## L21 Co2HfGa
r2SCAN results
bulk modulus B0: 164 GPa

## HoCo3Cu2 (space group P6/mmm, No. 191)
r2SCAN results
bulk modulus B0: 131 GPa

## Pd7InP2Te2 (space group I4/mmm, No. 139)
r2SCAN results
bulk modulus B0: 121 GPa

## Ta3Nb2W4 (space group C2/m, No. 12)
r2SCAN results
bulk modulus B0: 242 GPa

## Zr4ZnAl (space group I422, No. 97)
r2SCAN results
bulk modulus B0: 104 GPa

## MnRhIrO6 (space group P-31c, No. 163)
r²SCAN+U results
bulk modulus B0: 103 GPa

## BaCo2Ga9 (space group P6/mmm, No. 191)
r2SCAN results
bulk modulus B0: 86 GPa

## Y2Rh4InGe3 (space group P-4m2, No. 115)
r2SCAN results
bulk modulus B0: 144 GPa

## phenacite (Be2SiO4)
r2SCAN results
bulk modulus B0: 191 GPa
lab value: bulk modulus = 201 GPa (phenakite, single crystal, isothermal, single-crystal XRD compression)

## NbCoRh (space group Cmcm, No. 63)
r2SCAN results
bulk modulus B0: 210 GPa

## CsClO2 (space group Cmcm)
r2SCAN results
bulk modulus B0: 17 GPa

## ScInS2 (space group R3m, No. 160)
r2SCAN results
bulk modulus B0: 44 GPa